Computed values

## GaAlNSb (010) (space group Cc), thickness t = 7.5 Å
MS1 results
remark: doubtful: it includes the strain energy of another functional's geometry
surface energy: 0.60 J/m2

## Hf3ZrO (space group Pm-3m), N-on-O substitution, 1 out of 8
SevenNet-0 (machine-learned potential) results
substitution energy: 1.12 eV

## ZrTiGe (001) (space group I4/mmm), thickness t = 22.3 Å
BEEF-vdW results
remark: doubtful: it includes the strain energy of another functional's geometry
surface energy: 1.75 J/m2

## orthorhombic barium metasilicate, Ga-on-Si substitution, 1 out of 8
r2SCAN+rVV10 results
net spin moment of the cell: 1 μB
largest spin moment on one atom: 0.583 μB